PBEsol ΔSCF on HSE06 geometries gives an As atom (bonded to 1 Ga at 2.52 Å and 2 In at 2.59 to 2.63 Å; 2.7 Å from the defect's centre; 1.9 Å into the In0.5Ga0.5As from the interface) at a Ga dangling bond (backed by two As and one O) with Si in place of the Ga (charge 0; 0.2 Å into the In0.5Ga0.5As from the interface) in a stack of Al<sub>2</sub>O<sub>3</sub> on In<sub>0.5</sub>Ga<sub>0.5</sub>As(001) (cation-term.) (remark: atoms' shifts narrowly missed their lab check; one small model of the interface; the alloy is an ordered stand-in) a ΔE<sub>B</sub>(As 3d) with respect to the mean E<sub>B</sub> inside the In<sub>0.5</sub>Ga<sub>0.5</sub>As without the defect of 0.03 eV, an initial-state As 3d CLS vs. the mean line of the defect-free In<sub>0.5</sub>Ga<sub>0.5</sub>As interior of 0.06 eV and a screening part of ΔBE(As 3d) vs. avg. BE inside defect-free In<sub>0.5</sub>Ga<sub>0.5</sub>As of -0.03 eV.